First-principles data

Calculations on Y4HfZr2O12 (P-1) with r2SCANh (remark: doubtful: it includes the strain energy of another functional's geometry) yield an energy of mixing from Y4Zr3O12 and Y4Hf3O12 in the P-1 structure of -3.523 meV/atom.